non-crystalline InGaZnO<sub>4</sub> formed by cooling at 3 kelvin per picosecond, Zn atom (bonded to 4 O; 3.36 Å from the defect) at interstitial H (charge +1; as a hydroxyl; nearest metals Ga at 2.3 Å, Ga at 2.6 Å, In at 2.8 Å, Zn at 2.9 Å and In at 3.0 Å)
functional: HSE06 on r²SCAN geometries
remark: such values missed their lab check; a learned potential made the glass; includes a lasting rearrangement of the glass
⁶⁷Zn quadrupole coupling C_Q (eQV_zz/h): 36.1 MHz

amorphous Ga-Zn oxide (Ga:Zn = 1:2), Zn atom (bonded to 4 O; 3.74 Å from the defect) at an O vacancy (charge 0; the missing O was bonded to 3 Ga; nearest metals Ga at 1.4 Å, Ga at 1.7 Å, Ga at 2.4 Å, Zn at 3.4 Å and Zn at 3.7 Å)
functional: DFT-r2SCAN
remark: such values missed their lab check; a learned potential made the glass; includes a lasting rearrangement of the glass
⁶⁷Zn quadrupole coupling C_Q (eQV_zz/h): 11.3 MHz
η (EFG): 0.83

amorphous oxide with a metal composition of In:Ga:Zn = 1:3:2, Zn atom (bonded to 3 O; to 4 O without the defect; 1.78 Å from the defect) at an O vacancy (charge 0; the missing O was bonded to 1 In, 1 Ga and 2 Zn; nearest metals In at 1.5 Å, Zn at 1.8 Å, Ga at 2.0 Å, Zn at 2.5 Å and Ga at 3.6 Å)
functional: HSE06 on r²SCAN geometries
remark: such values missed their lab check; a learned potential made the glass
⁶⁷Zn quadrupole coupling C_Q (eQV_zz/h): -13.6 MHz

amorphous In-Ga-Zn oxide (In:Ga:Zn = 2:1:1), Zn atom (neighbours O at 1.90, 1.97 and 2.02 Å; H at 1.64 Å; nearest metal Zn at 2.72 Å; 1.64 Å from the defect) at an O vacancy with one H 2.3 Å away (charge -1; as H on metal; the missing O was bonded to 1 In, 1 Ga and 1 Zn; the metals nearest to the vacant site are Ga at 1.6 Å, In at 1.8 Å, Zn at 2.6 Å, Zn at 2.9 Å and Ga at 3.4 Å)
functional: DFT-r2SCAN
remark: such values missed their lab check; a learned potential made the glass; metals trap two of the electrons, and in HSE06 such forms are almost never as stable as charge +1; the sign means little, as η is near 1
⁶⁷Zn quadrupole coupling C_Q (eQV_zz/h): -19.2 MHz
η (EFG): 0.87

amorphous oxide with a metal composition of In:Ga:Zn = 1:1:2, Zn atom (bonded to 4 O at 1.91 to 2.05 Å), quenched structure 8, no defects
functional: DFT-r2SCAN
remark: such values missed their lab check; a learned potential made the glass
⁶⁷Zn quadrupole coupling C_Q (eQV_zz/h): -21.9 MHz
η (EFG): 0.61

amorphous oxide with a metal composition of In:Ga:Zn = 1:3:6, Zn atom (bonded to 4 O; 2.82 Å from the defect) at interstitial H (charge -1; as H on metal; nearest metals Zn at 1.6 Å, Zn at 1.7 Å, Zn at 2.8 Å, Zn at 2.8 Å and Ga at 2.9 Å)
functional: HSE06 on r²SCAN geometries
remark: such values missed their lab check; a learned potential made the glass; usually not the lowest form at this charge; includes a lasting rearrangement of the glass
⁶⁷Zn quadrupole coupling C_Q (eQV_zz/h): 26.0 MHz

amorphous Ga-Zn mixed oxide with a molar Ga-to-Zn ratio of 1:5, Zn atom (neighbours O at 1.95, 1.97, 1.99 and 2.02 Å; nearest metal Zn at 2.90 Å; 2.44 Å from the defect) at interstitial H (charge +1; as a hydroxyl; nearest metals Zn at 2.4 Å, Zn at 2.6 Å, Zn at 3.1 Å, Ga at 3.1 Å and Zn at 3.1 Å)
functional: HSE06 on r²SCAN geometries
remark: such values missed their lab check; a learned potential made the glass
⁶⁷Zn quadrupole coupling C_Q (eQV_zz/h): 18.2 MHz
η (EFG): 0.69

amorphous In-Zn mixed oxide with a molar In-to-Zn ratio of 1:5, Zn atom (bonded to 3 O; to 4 O without the defect; 1.90 Å from the defect) at an O vacancy with one H 2.2 Å away (charge -1; as H on metal; the missing O was bonded to 4 Zn; the metals nearest to the vacant site are Zn at 1.6 Å, Zn at 1.6 Å, Zn at 1.9 Å, Zn at 2.3 Å and Zn at 3.4 Å)
functional: LAK on r²SCAN geometries
remark: such values missed their lab check; a learned potential made the glass; it may ionize in a larger cell; metals trap two of the electrons, and in HSE06 such forms are almost never as stable as charge +1; the sign means little, as η is near 1
⁶⁷Zn quadrupole coupling C_Q (eQV_zz/h): 21.5 MHz

amorphous oxide with a metal composition of In:Ga:Zn = 5:1:6, Zn atom (bonded to 4 O; 2.88 Å from the defect) at interstitial H (charge +1; as a hydroxyl; nearest metals Ga at 2.4 Å, In at 2.6 Å, Zn at 2.9 Å, In at 3.1 Å and In at 3.2 Å)
functional: HSE06 on r²SCAN geometries
remark: such values missed their lab check; a learned potential made the glass
⁶⁷Zn quadrupole coupling C_Q (eQV_zz/h): -14.2 MHz

amorphous In-Zn oxide (In:Zn = 1:3), Zn atom (bonded to 4 O; to 3 O without the defect; 3.92 Å from the defect) at interstitial H (charge +1; as a hydroxyl; nearest metals Zn at 2.4 Å, Zn at 2.5 Å, In at 2.6 Å, In at 2.9 Å and Zn at 2.9 Å)
functional: LAK on r²SCAN geometries
remark: such values missed their lab check; a learned potential made the glass; includes a lasting rearrangement of the glass
⁶⁷Zn quadrupole coupling C_Q (eQV_zz/h): 30.9 MHz

amorphous Ga-Zn oxide (Ga:Zn = 1:1), Zn atom (bonded to 4 O; 3.90 Å from the defect) (the lower in coupling of 2 such) at an O vacancy (charge 0; the missing O was bonded to 1 Ga and 3 Zn; nearest metals Zn at 1.4 Å, Zn at 1.8 Å, Zn at 2.1 Å, Ga at 2.2 Å and Ga at 3.5 Å)
functional: LAK on r²SCAN geometries
remark: such values missed their lab check; a learned potential made the glass
⁶⁷Zn quadrupole coupling C_Q (eQV_zz/h): 23.3 MHz

amorphous Ga-Zn oxide (Ga:Zn = 2:1), Zn atom (bonded to 4 O and 1 H; to 4 O without the defect; 1.87 Å from the defect) at an O vacancy with one H 2.5 Å away (charge -1; as H on metal; the missing O was bonded to 2 Ga and 2 Zn; the metals nearest to the vacant site are Zn at 1.6 Å, Ga at 2.1 Å, Ga at 2.2 Å, Zn at 2.4 Å and Ga at 3.6 Å)
functional: HSE06 on r²SCAN geometries
remark: such values missed their lab check; a learned potential made the glass; metals trap two of the electrons
⁶⁷Zn quadrupole coupling C_Q (eQV_zz/h): -15.3 MHz

amorphous oxide with a metal composition of In:Ga:Zn = 2:3:1, Zn atom (bonded to 5 O; 3.20 Å from the defect) at interstitial H (charge -1; as a hydroxyl; nearest metals Zn at 2.3 Å, Ga at 2.5 Å, In at 2.7 Å, In at 3.0 Å and Ga at 3.1 Å)
functional: HSE06 on r²SCAN geometries
remark: such values missed their lab check; a learned potential made the glass; it may ionize in a larger cell; metals trap two of the electrons, and in HSE06 such forms are almost never as stable as charge +1; includes a lasting rearrangement of the glass
⁶⁷Zn quadrupole coupling C_Q (eQV_zz/h): -9.9 MHz

amorphous In-Zn mixed oxide with a molar In-to-Zn ratio of 2:1, Zn atom (bonded to 4 O; to 5 O without the defect; 2.26 Å from the defect) at interstitial H (charge +1; as a hydroxyl; nearest metals Zn at 2.3 Å, In at 2.6 Å, In at 2.7 Å, In at 2.8 Å and In at 3.0 Å)
functional: LAK on r²SCAN geometries
remark: such values missed their lab check; a learned potential made the glass
⁶⁷Zn quadrupole coupling C_Q (eQV_zz/h): 30.8 MHz

amorphous In-Zn mixed oxide with a molar In-to-Zn ratio of 1:2, Zn atom (neighbours O at 1.97, 2.00 and 2.04 Å; H at 1.67 Å; nearest metal Zn at 2.79 Å; 1.67 Å from the defect) at an O vacancy holding one H (charge +1; as H on metal; the missing O was bonded to 4 Zn; nearest metals Zn at 1.9 Å, Zn at 1.9 Å, Zn at 2.4 Å, Zn at 3.1 Å and Zn at 3.2 Å)
functional: LAK on r²SCAN geometries
remark: such values missed their lab check; a learned potential made the glass
⁶⁷Zn quadrupole coupling C_Q (eQV_zz/h): 15.3 MHz
η (EFG): 0.37

amorphous oxide with a metal composition of In:Ga:Zn = 1:4:1, Zn atom (bonded to 5 O; 3.83 Å from the defect) at interstitial H (charge -1; as H on metal; nearest metals Ga at 1.6 Å, Zn at 1.8 Å, Ga at 2.8 Å, Ga at 2.9 Å and In at 3.1 Å)
functional: LAK on r²SCAN geometries
remark: such values missed their lab check; a learned potential made the glass; usually not the lowest form at this charge; includes a lasting rearrangement of the glass
⁶⁷Zn quadrupole coupling C_Q (eQV_zz/h): 19.0 MHz